Simulation summary

Task: estimate the r²SCAN result for the (100) surface of SnSi3 (Pmn21) (6.0 Å film, hydrogen-capped).
Answer: theoretical smallest direct gap 1.642 eV

Q: What does AM05 give for In5P4As (R3m)?
A: The theoretical smallest direct gap is 0.199 eV.

Q: What does PBE0@PBE give for a two-dimensional crystal of Ge2CO2 (I-4m2) (5 layers)?
A: The theoretical smallest direct gap is 3.629 eV.

Q: What does HSE give for a two-dimensional crystal of SnSb2S2Te2 (R3m) (1 layer)?
A: The theoretical smallest direct gap is 0.673 eV.